First-principles data

compound & symmetry & case & functional & remark & result \\
\hline
Co1 Ni2 Pd1 & P-6m2 & Cu incorporated on the Pd sublattice, 1/9 substitution & r2SCAN+rVV10 & doubtful & net spin moment of the cell 33.86 μB \\
Al3 Ga5 S4 Se4 & P3m1 & neutral Ga on the S site (site 2 of 4), cell size N_atoms = 48 & DFT (LDA) & - & net spin moment of the cell 0.932 μB; largest spin moment on one atom 0.110 μB \\
Mn2RuC6N6 & P-31m & neutral Mn vacancy, 30-atom cell & DFT (PBEsol) & - & net spin moment of the cell 3 μB; largest spin moment on one atom 4.186 μB \\
Mn5O8 & R-3m & N substituting for O (3-fold site), 1 in 16 & HSE12s & - & net spin moment of the cell 37 μB; largest spin moment on one atom 4.301 μB \\
hexagonal perovskite Ba5Nb4O15 & - & Ir incorporated on the Nb sublattice (6-fold site), 1/4 substitution & DFT (r2SCAN) & - & net spin moment of the cell 2 μB; largest spin moment on one atom 0.912 μB \\
Br1 P1 Zn2 & P-4m2 & neutral Br monovacancy, cell size N_atoms = 32 & DFT (r2SCAN) & - & net spin moment of the cell 0.995 μB; largest spin moment on one atom 0.027 μB \\
In2HfSe3 & P21/m & neutral Hf interstitial, 48-atom cell & hybrid DFT (HSE06) & doubtful: the k-mesh, or the interpolation on it, may be too coarse & net spin moment of the cell 2 μB; largest spin moment on one atom 0.321 μB \\
pentavanadium octasulfide (V5S8) & C2/m & Co incorporated on the vanadium sublattice (site 1 of 3), 1/10 substitution & r2SCAN+rVV10 & - & net spin moment of the cell 16 μB; largest spin moment on one atom 1.892 μB \\